KBa2PCl2 [P-6m2] | PBE | wavenumber of the lowest-lying optical phonon at the Brillouin zone centre (negative if imaginary) 37.59 cm-1
LaNbO$_{6}$RbTi [F$\bar{4}$3m, cubic] | SevenNet-0 (machine-learned potential) | wavenumber of the lowest-lying optical phonon at the Brillouin zone centre (negative if imaginary) -164.1 cm-1
monoclinic PtRuNi2Si4 [No. 6] | MACE-MPA-0 (machine-learned potential) | wavenumber of the lowest-lying optical phonon at the Brillouin zone centre (negative if imaginary) 92.26 cm-1
As$_{2}$Ga$_{5}$P$_{2}$Sb [I$\bar{4}$m2, tetragonal] | MACE-MPA-0 (machine-learned potential) | wavenumber of the lowest-lying optical phonon at the Brillouin zone centre (negative if imaginary) 55.31 cm-1
B$_{2}$NP [P3m1, trigonal] | PBEsol | wavenumber of the lowest-lying optical phonon at the Brillouin zone centre (negative if imaginary) 265.9 cm-1
MoO$_{6}$W [P6/mmm, hexagonal] | PET-OMAD-S (machine-learned potential) | wavenumber of the lowest-lying optical phonon at the Brillouin zone centre (negative if imaginary) -279.7 cm-1
GeSi [P1, triclinic], at 5 GPa | SevenNet-0 (machine-learned potential) (remark: doubtful) | wavenumber of the lowest-lying optical phonon at the Brillouin zone centre (negative if imaginary) 77.82 cm-1
CuPtZr$_{2}$ [P4/mmm, tetragonal] | PBEsol | wavenumber of the lowest-lying optical phonon at the Brillouin zone centre (negative if imaginary) 75.23 cm-1